DFT results

[r2SCAN meta-GGA] WC-type NbN (P-6m2), -3% uniaxial strain along [11-20], other dimensions held (remark: without LO-TO splitting): maximum zone-center phonon frequency (no LO-TO splitting) = 561 cm-1
[rVV10] HfZrSnSe6 (P312, trigonal), (0001) in-plane biaxial strain of -0.5% (remark: without LO-TO splitting): maximum zone-center phonon frequency (no LO-TO splitting) = 219 cm-1
[PET-OMAD-S (machine-learned potential)] monoclinic nickel diphosphide (remark: without LO-TO splitting): maximum zone-center phonon frequency (no LO-TO splitting) = 471 cm-1
[BEEF-vdW] HgO2 (Pa-3), at 10 GPa (remark: without LO-TO splitting): maximum zone-center phonon frequency (no LO-TO splitting) = 794 cm-1
[r2SCAN meta-GGA] CuSn4 (Ccce, orthorhombic) (remark: without LO-TO splitting): maximum zone-center phonon frequency (no LO-TO splitting) = 150 cm-1
[GGA-PBEsol] TiMo3 (P4/mmm, tetragonal) (remark: without LO-TO splitting): maximum zone-center phonon frequency (no LO-TO splitting) = 310 cm-1
[B3LYP] NaLa2TlTe4 (P2/m, monoclinic) (remark: without LO-TO splitting): maximum zone-center phonon frequency (no LO-TO splitting) = 141 cm-1
[HSE06 hybrid DFT] Ag5Cu (P4/mmm, tetragonal) (remark: without LO-TO splitting): maximum zone-center phonon frequency (no LO-TO splitting) = 173 cm-1